Calculated properties

Compound; Symmetry; System; Method; Remark; Result; observed
tetragonal ordered AlSb0.5As0.5; P-4m2; constrained to the Ga2SbAs lattice; PBEsol; -; "GH 33.24 GPa; VRH-averaged elastic modulus E 85.46 GPa; elastic stiffness c11 117.6 GPa; elastic stiffness c12 30.42 GPa; elastic stiffness c13 51.27 GPa"; -
tetragonal Ba3Mo2O7; I4/mmm; -; PET-OMat-S (machine-learned potential); -; "GH 37.09 GPa; VRH-averaged elastic modulus E 99.96 GPa; elastic stiffness c11 133.6 GPa; elastic stiffness c12 110.3 GPa; elastic stiffness c13 76.09 GPa; elastic stiffness c33 193.3 GPa"; -
trigonal ordered Mg0.25Cd0.25Zn0.5Te; P3m1; -; SevenNet-l3i5 (machine-learned potential); -; "GH 14.83 GPa; VRH-averaged elastic modulus E 39.35 GPa; elastic stiffness c11 57.55 GPa; elastic stiffness c12 29.99 GPa; elastic stiffness c13 23.98 GPa; elastic stiffness c33 70.44 GPa"; -
rhombohedral ordered InTe0.5S0.5; R-3m; -; PET-OMat-S (machine-learned potential); -; "GH 12.74 GPa; VRH-averaged elastic modulus E 35.03 GPa; elastic stiffness c11 68.77 GPa; elastic stiffness c12 42.49 GPa; elastic stiffness c13 37.00 GPa; elastic stiffness c33 54.31 GPa"; -
rhombohedral GaAlNSb; R3m; -; MACE-MPA-0 (machine-learned potential); doubtful: it relaxed to a cell whose proportions differ from the given one's by over 8%; "GH 16.93 GPa; VRH-averaged elastic modulus E 46.58 GPa; elastic stiffness c11 75.94 GPa; elastic stiffness c12 37.51 GPa; elastic stiffness c13 60.38 GPa; elastic stiffness c33 148.7 GPa"; -
CoNi3Al8; P4/mmm; -; SevenNet-l3i5 (machine-learned potential); -; "GH 27.32 GPa; VRH-averaged elastic modulus E 75.53 GPa; elastic stiffness c11 147.1 GPa; elastic stiffness c12 85.56 GPa; elastic stiffness c13 88.78 GPa; elastic stiffness c33 140.9 GPa"; -
MoSeTe; P-6m2; -; rev-vdW-DF2; -; "GH 33.42 GPa; VRH-averaged elastic modulus E 80.48 GPa; elastic stiffness c11 151.4 GPa; elastic stiffness c12 35.87 GPa; elastic stiffness c13 12.51 GPa"; -
monoclinic ordered Ge1.5Si1.5P4; C2; -; PET-MAD-S 1.6 (machine-learned potential); -; "GH 36.64 GPa; VRH-averaged elastic modulus E 92.55 GPa; Poisson's ratio from the Hill-averaged bulk and shear moduli 0.263; polycrystalline P-wave velocity 5.835 km s⁻¹; S-wave velocity of the polycrystalline material 3.309 km s⁻¹; Debye characteristic temperature from elastic data 407.0 K"; -
Ga3InSb4; R3m; -; PET-OMat-S (machine-learned potential); -; "GH 23.52 GPa; VRH-averaged elastic modulus E 58.88 GPa; elastic stiffness c11 73.39 GPa; elastic stiffness c12 23.51 GPa; elastic stiffness c13 19.56 GPa; elastic stiffness c33 84.38 GPa"; -
tetragonal ordered Zr0.5Ti0.5C; P4/mmm; -; PET-OMAD-S (machine-learned potential); -; "GH 145.0 GPa; VRH-averaged elastic modulus E 357.6 GPa; elastic stiffness c11 415.7 GPa; elastic stiffness c12 167.3 GPa; elastic stiffness c13 87.57 GPa; elastic stiffness c33 493.5 GPa"; -
rhombohedral Zr3Sn3N8; R3; -; PET-OMat-S (machine-learned potential); -; "GH 32.55 GPa; VRH-averaged elastic modulus E 89.42 GPa; elastic stiffness c11 173.3 GPa; elastic stiffness c12 91.62 GPa; elastic stiffness c13 85.65 GPa; elastic stiffness c33 188.9 GPa"; -
GaP; R-3m; -; PBEsol; -; "GH 52.65 GPa; VRH-averaged elastic modulus E 129.0 GPa; elastic stiffness c11 152.7 GPa; elastic stiffness c12 44.43 GPa; elastic stiffness c13 30.17 GPa"; "GaP (F-43m): Young's modulus 140 GPa; GaP (zincblende, F-43m): shear modulus 58 GPa (isotropic polycrystal average)"
tetragonal sodium lanthanum titanate; P4/mmm; -; PBEsol; -; "GH 99.21 GPa; VRH-averaged elastic modulus E 253.9 GPa; elastic stiffness c11 348.3 GPa; elastic stiffness c12 91.71 GPa; elastic stiffness c13 127.3 GPa"; -
monoclinic PtNi3SiGe3; Pm; -; MACE-MPA-0 (machine-learned potential); -; "GH 52.72 GPa; VRH-averaged elastic modulus E 139.6 GPa; Poisson's ratio from the Hill-averaged bulk and shear moduli 0.324; polycrystalline P-wave velocity 4.731 km s⁻¹; S-wave velocity of the polycrystalline material 2.413 km s⁻¹; Debye characteristic temperature from elastic data 332.8 K"; -
cubic PbScO3; Pm-3m; -; MACE-MPA-0 (machine-learned potential); -; "GH 43.94 GPa; VRH-averaged elastic modulus E 117.9 GPa; maximum phonon frequency at Γ (simulation cell) 716.1 cm^-1; Poisson's ratio from the Hill-averaged bulk and shear moduli 0.342; polycrystalline P-wave velocity 5.094 km s⁻¹; S-wave velocity of the polycrystalline material 2.498 km s⁻¹"; -
hexagonal InGaSe3; P6_3/mmc; -; SevenNet-0 (machine-learned potential); -; "GH 12.37 GPa; VRH-averaged elastic modulus E 34.46 GPa; elastic stiffness c11 69.78 GPa; elastic stiffness c12 57.46 GPa; elastic stiffness c13 40.08 GPa; elastic stiffness c33 69.84 GPa"; -